Simulation summary

CuZr [Cm] by DFT-PBE → shortest distance from Zr to its first shell of neighbours 2.725 Å, longest distance from Zr to its first shell of neighbours 3.378 Å
intermetallic CuAl3 [No. 12] by EAM (force field) (remark: without LO-TO splitting) → highest zone-center phonon frequency 435 cm⁻¹
Nb2WMoS8 [Pmm2] by PBE+D3(BJ) → bulk modulus 58 GPa
magnesium zinc oxide (Mg5ZnO6) [No. 12], under +4.5% shear between [001] and [010] by PBEsol+U (remark: doubtful) → hole mass (harmonic mean over directions) 2.012 m_e